Computed values

| formula | case | functional | remark | result |
|---|---|---|---|---|
| amorphous Al2O3 between TiN(001) electrodes with 5.2 more O per nm² | Ti atom (bonded to 5 N at 1.93 to 2.14 Å; 2.3 Å from the defect's centre; 0.3 Å into the electrode from the electrode's outer plane) at an O vacancy (2.1 Å into the amorphous Al2O3 from the electrode's outer plane) in a stack | DFT (r2SCAN) | one small model of the interface; the stack has a lower, rebuilt form | Bader charge of Ti (ground state) 1.88 e |
| clean Ni(111) | ordered monolayer of the carboxylic acid C11H5F17O2 (R-COOH → RCOO* + ½ H2, R = 1H,1H,2H,2H-perfluorodecyl), molecular coverage 2.75 nm⁻², 1 per periodic cell | BEEF-vdW on rev-vdW-DF2 geometries | not checked against measurements; uncertain by about 0.2 μB | change in the ferromagnetic slab's spin moment on coating 0.1 μB per molecule |